First-principles data

Formula & Symmetry & Case & Theory & Result \\
\hline
strontium cerium zirconium arsenide (Sr$_3$Ce$_2$ZrAs$_6$) & C2/m, monoclinic & - & hybrid DFT (HSE06) & calculated least direct gap 1.04 eV; calculated band gap with spin-orbit coupling 0.59 eV \\
Sr2RhRuO8 & P1 & - & DFT (r2SCAN) & bulk over shear modulus 2.04; longitudinal sound speed 4.61 km/s; transverse sound speed 2.51 km/s; mean sound speed 2.80 km/s; Debye temperature 342 K; minimum lattice thermal conductivity 0.90 W/(m K) \\
Na$_5$Eu$_4$Si$_4$O$_{16}$F & I-4, tetragonal & Mössbauer signal from 151Eu nuclei & DFT (r2SCAN) & isomer shift against EuF3 (Eu) 1.4 mm/s \\
barium nickel ruthenium oxide (BaNiRu$_2$O$_8$) & C2/m, monoclinic & - & r2SCAN+U & nearest neighbours (Ru–O) 1.75 Å; nearest neighbours (Ni–O) 1.98 Å; nearest neighbours (Ba–O) 2.72 Å \\
Ni-Pt-Cu compound Ni$_5$Pt$_2$Cu$_2$ & C2/m, monoclinic & - & DFT (r2SCAN) & mean Bader charge (Ni) 0.17 e; mean Bader charge (Pt) -0.62 e; mean Bader charge (Cu) 0.20 e \\
magnesium indium niobium oxide (Mg$_2$InNbO$_6$) & R3, rhombohedral & - & DFT (r2SCAN) & quadrupole coupling size (Nb) 32.8 MHz; highest NQR line (Nb) 5.47 MHz \\
Cs2KUS4 & P2/m & - & r2SCAN+rVV10 & energy above hull 21 meV/atom; cohesive energy 4.19 eV/atom; density 4.40 g/cm³; formation energy with spin-orbit coupling -1.606 eV/atom \\
Sc-Cr-Pd-Ga compound ScCrPd$_4$Ga$_2$ & P4/mmm, tetragonal & - & DFT (r2SCAN) & log moment slope with log volume 0.49; hydrostatic bulk modulus 147 GPa \\
iron nickel antimonide (FeNi$_6$Sb) & P4/mmm, tetragonal & - & DFT (r2SCAN) & sizes of spin moments (with spin-orbit coupling, Fe) 3.25 μB \\
SrGe$_2$B$_2$O$_8$ & Pnma, orthorhombic & - & DFT (r2SCAN) & shear modulus 52.7 GPa; Young's modulus 133 GPa; Poisson ratio 0.27; density 4.13 g/cm³; hydrostatic bulk modulus 91.3 GPa; universal anisotropy index 0.53 \\
ilmenite-type zinc metastannate & - & - & DFT (r2SCAN) & shear modulus 47.9 GPa; Young's modulus 131 GPa; Poisson ratio 0.37; density 6.76 g/cm³; hydrostatic bulk modulus 166 GPa; universal anisotropy index 3.4 \\
L21 ScPd$_2$Ga & - & - & DFT (r2SCAN) & interband ε2 (0.5 eV) 38; interband ε2 (0.75 eV) 20; interband ε2 (1 eV) 21; interband ε2 (1.25 eV) 21; interband ε2 (1.5 eV) 18; interband ε2 (2 eV) 6.1 \\